DFT results

compound	space group	system	functional	remark	result
Ca2NiAu3Ga4	P-4m2, tetragonal	biaxially strained by +1.2% in the (100) plane	r²SCAN+rVV10	-	average DOS within approximately ±0.2 eV of the Fermi level 0.440 states/eV per atom; average in-plane stress (tensile positive) 1.583 GPa
Hf2TiSiO8	P2/m, monoclinic	-	PBEsol	-	heat of formation -3.2 eV atom⁻¹
BeMg2SSe2	Imm2, orthorhombic	-	LMBJ	doubtful	mh* (harmonic average over directions) 0.729 m0
ZnTiPt6	P4/mmm, tetragonal	-	PBEsol	-	heat of formation -0.7 eV atom⁻¹
PtCo5	P-62m, hexagonal	-	PBEsol	-	average DOS within approximately ±0.2 eV of the Fermi level 0.813 states/eV per atom; spin polarization near EF -63.29 %; maximum local spin moment 1.686 μB; orbital magnetic moment μL of the most magnetic species 0.067 μB; polycrystalline shear modulus in the Voigt-Reuss-Hill approximation 113.8 GPa; E_Hill 296.3 GPa
TiMn2Cd	P4/mmm, tetragonal	-	MACE-MPA-0 (machine-learned potential)	-	polycrystalline shear modulus in the Voigt-Reuss-Hill approximation 43.31 GPa; E_Hill 113.5 GPa; elastic stiffness coefficient c11 164.7 GPa; elastic stiffness coefficient c12 58.15 GPa; elastic stiffness coefficient c13 91.86 GPa; elastic stiffness coefficient c33 100.5 GPa
CsRbCa2As2	P4mm, tetragonal	-	PET-OMat-S (machine-learned potential)	without LO-TO splitting	ω_max(Γ) 208 1/cm
Nb5CoZn4	P4/mmm, tetragonal	-	PBEsol+DMFT	-	largest long-lived d-shell local moment in the paramagnetic state 0.545 μB; maximum instantaneous local moment of a d shell 1.761 μB; quasiparticle mass renormalization 1.411
HgInPS	R3m, rhombohedral	-	PBEsol	-	polycrystalline shear modulus in the Voigt-Reuss-Hill approximation 24.50 GPa; E_Hill 65.03 GPa; elastic stiffness coefficient c11 98.81 GPa; elastic stiffness coefficient c12 43.32 GPa; elastic stiffness coefficient c13 41.52 GPa; elastic stiffness coefficient c33 114.9 GPa
InGa3Al2N6	C222, orthorhombic	-	SG4	-	average ε∞ 5.840; direction-averaged n(0) 2.417
MoVPt2Se8	P2/m	-	rVV10	-	heat of formation -0.3 eV atom⁻¹
C7H7ClO4	P-1, triclinic	P = 1 GPa	mBJ	doubtful	mh* (harmonic average over directions) 3.823 m0